Calculations on La4Ni3Pt3Mn2Si8 (space group C2) with r²SCAN yield a density of 7.858 g/cm³, a mean distance to the nearest neighbour of 2.545 Å, a lattice constant a of 20.92 Å, a lattice constant b of 5.880 Å, a lattice constant c of 5.916 Å and a β of the conventional cell of 106.4 °.
Calculations on HfNbZr2Ti4As4 (space group Amm2) with r²SCAN yield a density of 7.599 g/cm³, a mean distance to the nearest neighbour of 2.692 Å, a lattice constant a of 5.309 Å, a lattice constant b of 5.309 Å, a lattice constant c of 14.65 Å and a mean distance from Hf to its 5 nearest neighbours of 2.756 Å.
Calculations on Ba4Mg4Ag4Al3Ga (space group R3m) with r²SCAN yield a density of 4.364 g/cm³, a mean distance to the nearest neighbour of 2.903 Å, a lattice constant a of 9.510 Å, a lattice constant c of 17.91 Å, a mean distance from Ga to its 6 nearest neighbours of 2.868 Å and a mean distance from Al to its 6 nearest neighbours of 2.838 Å.
Calculations on HfZr4BN4 (space group Cm) with r²SCAN yield a density of 8.151 g/cm³, a mean distance to the nearest neighbour of 2.289 Å, a lattice constant a of 10.38 Å, a lattice constant b of 4.615 Å, a lattice constant c of 7.338 Å and a β of the conventional cell of 135.0 °.
With r²SCAN, we obtain for Cu3PtCo4O8 (space group R-3m) a density of 7.837 g/cm³, a mean distance to the nearest neighbour of 1.886 Å, a lattice constant a of 5.641 Å, a lattice constant c of 17.29 Å, a mean distance from Pt to its 2 nearest neighbours of 1.960 Å and a mean distance from Cu to its 2 nearest neighbours of 1.883 Å.
Calculations on TaVSn2Se8 (space group P-1) with r2SCAN+D3(BJ) yield a density of 6.236 g/cm³, a mean distance to the nearest neighbour of 2.590 Å, a lattice constant a of 7.109 Å, a lattice constant b of 7.143 Å, a lattice constant c of 7.335 Å and a mean distance from Ta to its 6 nearest neighbours of 2.592 Å.
With r²SCAN, we obtain for ZrSc5Fe4Cu2 (space group I4/mmm) a density of 5.853 g/cm³, a mean distance to the nearest neighbour of 2.700 Å, a lattice constant a of 4.449 Å, a lattice constant c of 19.11 Å, a mean distance from Sc to its 13 nearest neighbours of 2.886 Å and a mean distance from Zr to its 13 nearest neighbours of 2.871 Å.
Calculations on RbAg2AuSe2 (space group C2/m) with HSE yield a density of 5.499 g/cm³, a mean distance to the nearest neighbour of 2.683 Å, a lattice constant a of 10.53 Å, a lattice constant b of 5.949 Å, a lattice constant c of 6.328 Å and a β of the conventional cell of 91.33 °.
Calculations on Ba3NiRu2Ir3Sb5As (space group P1) with r²SCAN yield a density of 8.796 g/cm³, a mean distance to the nearest neighbour of 2.705 Å, a lattice constant a of 6.115 Å, a lattice constant b of 7.284 Å, a lattice constant c of 9.524 Å and a mean distance from As to its 4 nearest neighbours of 2.415 Å.
With r²SCAN, we obtain for Ta2Ni3PdAu2 (space group C222) a density of 15.06 g/cm³, a mean distance to the nearest neighbour of 2.688 Å, a lattice constant a of 5.535 Å, a lattice constant b of 7.443 Å, a lattice constant c of 5.559 Å and a mean distance from Pd to its 12 nearest neighbours of 2.739 Å.
Calculations on Fe2CuAl2Ga (space group I4/mmm) with GGA-PBEsol yield a density of 6.854 g/cm³, a mean distance to the nearest neighbour of 2.464 Å, a lattice constant a of 4.123 Å, a lattice constant c of 17.04 Å, a mean distance from Al to its 14 nearest neighbours of 2.666 Å and a mean distance from Ga to its 14 nearest neighbours of 2.679 Å.
With HSE, we obtain for Ag2HgSiS4 (space group Pmn21) a density of 5.269 g/cm³, a mean distance to the nearest neighbour of 2.285 Å, a lattice constant a of 7.699 Å, a lattice constant b of 7.076 Å, a lattice constant c of 6.625 Å and a mean distance from Ag to its 4 nearest neighbours of 2.569 Å.